Calculated properties

Task: estimate the ωB97X-D3(BJ) result for gaseous ZrCl(OMe)⁺ (doublet, cation of: chloro(methoxo)zirconium).
Answer: r(Zr-Cl) 2.273 Å, r(Zr-O) 1.825 Å and bond angle ∠(Cl–Zr–O) 110 degrees

Q: What does r2SCAN+rVV10 give for W adatom on free-standing 1L 1H-MoSe₂ with one V_Mo point defect (where the adatom comes to rest)?
A: The q_Bader(W) is 1.20 e, the μ_W (Hirshfeld) is 0.00 μB, the net spin magnetization is 0 μB, the nearest-neighbor W–Se distance is 2.53 Å and the nearest-neighbor W–Mo distance is 3.31 Å.

Task: estimate the scalar-relativistic LDA result for an isolated pair of neutral Lu and Au atoms (lowest electronic state found, classical scattering by the repulsive part of the potential, by centre-of-mass energy) (remark: not checked against measurements).
Answer: transport cross-section σ_tr at E = 100 eV 5.30 Å², transport cross-section σ_tr at E = 300 eV 3.56 Å², transport cross-section σ_tr at E = 1000 eV 2.16 Å² and transport cross-section σ_tr at E = 3000 eV 1.28 Å²

Q: What does DFT-r2SCAN give for a silicon-on-zirconium substitution next to an oxygen-site vacancy in baddeleyite (zirconium(IV) oxide) (defect charge +2, O sites with CN = 4 (host O–Zr 2.15–2.27 Å) and CN = 3 (host O–Zr 2.05–2.16 Å))?
A: The Bader effective charge of an individual Zr atom at a distance of 4.7 Å from the defect center is 2.68 e and the Bader effective charge of an individual O atom at a distance of 4.8 Å from the defect center is -1.33 e.